DFT-r2SCAN predicts that cubic Li₂NaSb (Fm3̄m) has a ΔE(VB1–VB2) of 0.00 eV.
DFT-r2SCAN gives CuGaHfSe3 (Cmcm) a ΔE(VB1–VB2) of 0.00 eV.
DFT-r2SCAN gives orthorhombic CdBaF₄ (Cmc2₁) a ΔE(VB1–VB2) of 0.00 eV.
DFT-r2SCAN predicts that LiAtO3 (P63) has a ΔE(VB1–VB2) of 0.27 eV.
r2SCAN+rVV10 predicts that BaSn2Te3 (C2/c) has a ΔE(VB1–VB2) of 0.07 eV.
DFT-r2SCAN gives rhombohedral BaPdP₂O₈ (R3̄) a ΔE(VB1–VB2) of 0.08 eV.
r2SCAN+rVV10 gives triclinic C₂₀H₃₀N₂O₆P₂ (P1̄) a ΔE(VB1–VB2) of 0.00 eV.
r2SCAN+rVV10 gives monoclinic BiTm₂Rb₃Te₆ (C2/m) a ΔE(VB1–VB2) of 0.00 eV.